Computed values

CaLuHf2N4 (Imma) was studied in r²SCAN, where its lowest plasma frequency of any direction equals 4.76 eV, its highest plasma frequency of any direction equals 5.11 eV, its plasma frequency along a equals 5.11 eV, its plasma frequency along b equals 5.07 eV, its plasma frequency along c equals 4.76 eV and its root-mean-square Fermi velocity equals 9.17 10⁵ m/s.
Within r²SCAN, Zr<sub>2</sub>ScMgN<sub>4</sub> (I-4m2, No. 119) is found to have a lowest plasma frequency of any direction of 4.06 eV, a highest plasma frequency of any direction of 5.02 eV, a plasma frequency along a of 5.02 eV, a plasma frequency along b of 5.02 eV, a plasma frequency along c of 4.06 eV and a root-mean-square Fermi velocity of 7.81 10⁵ m/s.
Within r²SCAN, cubic perovskite NbBaO<sub>3</sub> is found to have a lowest plasma frequency of any direction of 4.69 eV, a highest plasma frequency of any direction of 4.69 eV, a plasma frequency along a of 4.69 eV, a plasma frequency along b of 4.69 eV, a plasma frequency along c of 4.69 eV and a root-mean-square Fermi velocity of 6.82 10⁵ m/s.
Within r²SCAN, La<sub>6</sub>Sr<sub>21</sub>O<sub>26</sub> (I4/mmm, No. 139) is found to have a lowest plasma frequency of any direction of 2.19 eV, a highest plasma frequency of any direction of 2.42 eV, a plasma frequency along a of 2.42 eV, a plasma frequency along b of 2.42 eV, a plasma frequency along c of 2.19 eV and a root-mean-square Fermi velocity of 4.22 10⁵ m/s.
TaHfSi (Fmmm, No. 69) was studied in r²SCAN, where its lowest plasma frequency of any direction equals 3.16 eV, its highest plasma frequency of any direction equals 5.21 eV, its plasma frequency along a equals 3.30 eV, its plasma frequency along b equals 3.16 eV, its plasma frequency along c equals 5.21 eV and its root-mean-square Fermi velocity equals 4.57 10⁵ m/s.
Within r²SCAN+rVV10, TaC (P63/mmc) is found to have a lowest plasma frequency of any direction of 3.72 eV, a highest plasma frequency of any direction of 3.86 eV, a plasma frequency along a of 3.86 eV, a plasma frequency along b of 3.86 eV, a plasma frequency along c of 3.72 eV and a root-mean-square Fermi velocity of 5.02 10⁵ m/s.
Within r²SCAN, SnPbSbO<sub>6</sub> (P312, No. 149) is found to have a lowest plasma frequency of any direction of 2.47 eV, a highest plasma frequency of any direction of 2.99 eV, a plasma frequency along a of 2.47 eV, a plasma frequency along b of 2.47 eV, a plasma frequency along c of 2.99 eV and a root-mean-square Fermi velocity of 3.82 10⁵ m/s.
Within GGA-PBEsol, SrNi2Ge (P63/mmc) is found to have a lowest plasma frequency of any direction of 1.79 eV, a highest plasma frequency of any direction of 6.37 eV, a root-mean-square Fermi velocity of 5.89 10⁵ m/s, a resistivity times mean free path of 10.7 10⁻¹⁶ Ω m², a resistivity times mean free path, along the best axis of 7.5 10⁻¹⁶ Ω m² and a resistivity times mean free path, along the worst axis of 72.1 10⁻¹⁶ Ω m².
Y<sub>2</sub>LiO<sub>3</sub> (Immm, No. 71) was studied in r²SCAN, where its lowest plasma frequency of any direction equals 0.49 eV, its highest plasma frequency of any direction equals 4.48 eV, its plasma frequency along a equals 4.48 eV, its plasma frequency along b equals 4.28 eV, its plasma frequency along c equals 0.49 eV and its root-mean-square Fermi velocity equals 5.68 10⁵ m/s.
HfBeSi (Pmmm) was studied in r²SCAN, where its lowest plasma frequency of any direction equals 2.60 eV, its highest plasma frequency of any direction equals 2.95 eV, its plasma frequency along a equals 2.81 eV, its plasma frequency along b equals 2.60 eV, its plasma frequency along c equals 2.95 eV and its root-mean-square Fermi velocity equals 6.13 10⁵ m/s.
Hf3Zr2C2 (P3m1) was studied in GGA-PBEsol, where its lowest plasma frequency of any direction equals 0.99 eV, its highest plasma frequency of any direction equals 3.21 eV, its plasma frequency along a equals 3.21 eV, its plasma frequency along b equals 3.21 eV, its plasma frequency along c equals 0.99 eV and its root-mean-square Fermi velocity equals 3.20 10⁵ m/s.
Within r²SCAN, Hf14Zr2C9 (R-3m) is found to have a lowest plasma frequency of any direction of 1.43 eV, a highest plasma frequency of any direction of 2.39 eV, a resistivity times mean free path of 30.0 10⁻¹⁶ Ω m², a resistivity times mean free path, along the best axis of 24.4 10⁻¹⁶ Ω m², a resistivity times mean free path, along the worst axis of 54.9 10⁻¹⁶ Ω m² and a root-mean-square Fermi velocity of 2.43 10⁵ m/s.
Al<sub>7</sub>MgO (P4/nmm, No. 129) was studied in r²SCAN, where its lowest plasma frequency of any direction equals 0.66 eV, its highest plasma frequency of any direction equals 10.53 eV, its plasma frequency along a equals 10.53 eV, its plasma frequency along b equals 10.53 eV, its plasma frequency along c equals 0.66 eV and its root-mean-square Fermi velocity equals 12.47 10⁵ m/s.
Rh<sub>2</sub>W (Cmcm, No. 63) was studied in r²SCAN, where its lowest plasma frequency of any direction equals 3.85 eV, its highest plasma frequency of any direction equals 5.87 eV, its plasma frequency along a equals 3.85 eV, its plasma frequency along b equals 4.22 eV, its plasma frequency along c equals 5.87 eV and its root-mean-square Fermi velocity equals 4.02 10⁵ m/s.
Within r²SCAN, Na<sub>5</sub>As<sub>3</sub> (P4/mmm, No. 123) is found to have a lowest plasma frequency of any direction of 0.29 eV, a highest plasma frequency of any direction of 6.64 eV, a plasma frequency along a of 6.64 eV, a plasma frequency along b of 6.64 eV, a plasma frequency along c of 0.29 eV and a root-mean-square Fermi velocity of 7.86 10⁵ m/s.
Within GGA-PBEsol, BiNd<sub>2</sub>O<sub>2</sub> (I4/mmm, No. 139) is found to have a lowest plasma frequency of any direction of 0.24 eV, a highest plasma frequency of any direction of 5.25 eV, a root-mean-square Fermi velocity of 10.52 10⁵ m/s, a resistivity times mean free path of 28.1 10⁻¹⁶ Ω m², a resistivity times mean free path, along the best axis of 18.8 10⁻¹⁶ Ω m² and a spin polarisation of the current, negative for the minority spin of 0.00 %.
Zn<sub>2</sub>Pt<sub>4</sub>Ca<sub>2</sub>Sr<sub>3</sub>P<sub>6</sub> (P-3m1, No. 164) was studied in r²SCAN, where its lowest plasma frequency of any direction equals 0.10 eV, its highest plasma frequency of any direction equals 5.39 eV, its resistivity times mean free path equals 20.8 10⁻¹⁶ Ω m², its resistivity times mean free path, along the best axis equals 13.9 10⁻¹⁶ Ω m², its root-mean-square Fermi velocity equals 6.85 10⁵ m/s and its ratio of the middle to the lowest plasma frequency equals 18.0.
Within r²SCAN, GaLi<sub>3</sub>Ge<sub>2</sub> (Cmcm, No. 63) is found to have a lowest plasma frequency of any direction of 3.22 eV, a highest plasma frequency of any direction of 8.88 eV, a plasma frequency along a of 8.88 eV, a plasma frequency along b of 3.22 eV, a plasma frequency along c of 3.48 eV and a root-mean-square Fermi velocity of 9.85 10⁵ m/s.
Within r²SCAN, Th<sub>3</sub>Ge<sub>2</sub> (P4/mbm, No. 127) is found to have a lowest plasma frequency of any direction of 2.81 eV, a highest plasma frequency of any direction of 3.18 eV, a plasma frequency along a of 3.18 eV, a plasma frequency along b of 3.18 eV, a plasma frequency along c of 2.81 eV and a root-mean-square Fermi velocity of 3.40 10⁵ m/s.
Within r²SCAN, Al<sub>3</sub>Cu<sub>9</sub>Ge (P-43m, No. 215) is found to have a lowest plasma frequency of any direction of 3.52 eV, a highest plasma frequency of any direction of 3.52 eV, a plasma frequency along a of 3.52 eV, a plasma frequency along b of 3.52 eV, a plasma frequency along c of 3.52 eV and a root-mean-square Fermi velocity of 5.60 10⁵ m/s.
Within GGA-PBEsol, ThMgDy<sub>3</sub>S<sub>7</sub> (Cm, No. 8) is found to have a lowest plasma frequency of any direction of 0.84 eV, a highest plasma frequency of any direction of 2.46 eV, a root-mean-square Fermi velocity of 3.96 10⁵ m/s, a resistivity times mean free path of 71.9 10⁻¹⁶ Ω m², a resistivity times mean free path, along the best axis of 36.2 10⁻¹⁶ Ω m² and a resistivity times mean free path, along the worst axis of 207.5 10⁻¹⁶ Ω m².
Ti<sub>10</sub>O<sub>13</sub>N<sub>3</sub> (Cm, No. 8) was studied in r²SCAN, where its lowest plasma frequency of any direction equals 0.70 eV, its highest plasma frequency of any direction equals 4.07 eV, its plasma frequency along a equals 1.56 eV, its plasma frequency along b equals 4.07 eV, its plasma frequency along c equals 0.72 eV and its root-mean-square Fermi velocity equals 3.73 10⁵ m/s.
L10 NiCo was studied in r²SCAN, where its lowest plasma frequency of any direction equals 7.17 eV, its highest plasma frequency of any direction equals 7.57 eV, its plasma frequency along a equals 7.57 eV, its plasma frequency along b equals 7.57 eV, its plasma frequency along c equals 7.17 eV and its root-mean-square Fermi velocity equals 6.12 10⁵ m/s.
Within r²SCAN, IrRh<sub>8</sub>Ru<sub>2</sub>V (P4/mmm, No. 123) is found to have a lowest plasma frequency of any direction of 4.77 eV, a highest plasma frequency of any direction of 6.56 eV, a plasma frequency along a of 6.56 eV, a plasma frequency along b of 6.56 eV, a plasma frequency along c of 4.77 eV and a root-mean-square Fermi velocity of 4.62 10⁵ m/s.
Within r²SCAN+rVV10, Li17Mg5Pd7Ge7Te4 (R3m) is found to have a lowest plasma frequency of any direction of 0.33 eV, a highest plasma frequency of any direction of 4.29 eV, a plasma frequency along a of 4.29 eV, a plasma frequency along b of 4.29 eV, a plasma frequency along c of 0.33 eV and a root-mean-square Fermi velocity of 6.24 10⁵ m/s.
Within r²SCAN, TiAl<sub>9</sub>Cu<sub>5</sub>S<sub>20</sub> (C2/m, No. 12) is found to have a lowest plasma frequency of any direction of 1.58 eV, a highest plasma frequency of any direction of 2.28 eV, a plasma frequency along a of 2.21 eV, a plasma frequency along b of 2.28 eV, a plasma frequency along c of 1.60 eV and a root-mean-square Fermi velocity of 2.41 10⁵ m/s.
Within r²SCAN, TiLiO<sub>2</sub> (I4<sub>1</sub>/amd, No. 141) is found to have a lowest plasma frequency of any direction of 1.75 eV, a highest plasma frequency of any direction of 3.09 eV, a plasma frequency along a of 3.09 eV, a plasma frequency along b of 3.09 eV, a plasma frequency along c of 1.75 eV and a root-mean-square Fermi velocity of 3.08 10⁵ m/s.
Cu6Al2Si (Immm) was studied in r²SCAN, where its lowest plasma frequency of any direction equals 4.75 eV, its highest plasma frequency of any direction equals 6.80 eV, its plasma frequency along a equals 6.34 eV, its plasma frequency along b equals 4.75 eV, its plasma frequency along c equals 6.80 eV and its root-mean-square Fermi velocity equals 8.21 10⁵ m/s.
Within r²SCAN, NbO<sub>2</sub> (niobium dioxide) (P2<sub>1</sub>/c, No. 14) is found to have a lowest plasma frequency of any direction of 2.02 eV, a highest plasma frequency of any direction of 2.83 eV, a plasma frequency along a of 2.08 eV, a plasma frequency along b of 2.67 eV, a plasma frequency along c of 2.82 eV and a root-mean-square Fermi velocity of 2.56 10⁵ m/s.
Within r²SCAN, Os<sub>4</sub>Tc<sub>4</sub>CN (P-6m2, No. 187) is found to have a lowest plasma frequency of any direction of 5.81 eV, a highest plasma frequency of any direction of 6.15 eV, a plasma frequency along a of 6.15 eV, a plasma frequency along b of 6.15 eV, a plasma frequency along c of 5.81 eV and a root-mean-square Fermi velocity of 6.25 10⁵ m/s.
Ti3Mo5Rh2 (P4/mmm) was studied in r²SCAN, where its lowest plasma frequency of any direction equals 2.65 eV, its highest plasma frequency of any direction equals 4.30 eV, its plasma frequency along a equals 4.30 eV, its plasma frequency along b equals 4.30 eV, its plasma frequency along c equals 2.65 eV and its root-mean-square Fermi velocity equals 3.19 10⁵ m/s.
Within GGA-PBEsol, Ni<sub>20</sub>Ti<sub>3</sub>P<sub>6</sub> (Fm-3m, No. 225) is found to have a lowest plasma frequency of any direction of 1.53 eV, a highest plasma frequency of any direction of 1.53 eV, a root-mean-square Fermi velocity of 1.13 10⁵ m/s, a resistivity times mean free path of 26.9 10⁻¹⁶ Ω m², a resistivity times mean free path, along the best axis of 26.9 10⁻¹⁶ Ω m² and a resistivity times mean free path, along the worst axis of 26.9 10⁻¹⁶ Ω m².